Simulation summary

a-SiO2 surface, F surface density 4.1 nm⁻², ligand transfer F* + HBr → Br* + HF, which hands Br to a top Si atom (originally bonded to 3 O and 1 F), 1.45 nm² supercell
functional: transition-state theory on ωB97M-V//r2SCAN+rVV10
remark: r2SCAN+rVV10 missed its lab check on barriers; one patch of a glass that a learned potential made; the surface is metastable, as it has a lower form
log10 r (r in s⁻¹ per free site) from the gas phase at 1 Torr, 150 °C: -18.0
log10 r (r in s⁻¹ per free site) from the gas phase at 1 Torr, 250 °C: -14.1
log10 r (r in s⁻¹ per free site) from the gas phase at 1 Torr, 350 °C: -11.4
log10 k_ads→TS (s⁻¹) at 150 °C, adsorbed state as reactant: -12.8
log10 k_ads→TS (s⁻¹) at 250 °C, adsorbed state as reactant: -8.2
log10 k_ads→TS (s⁻¹) at 350 °C, adsorbed state as reactant: -5.1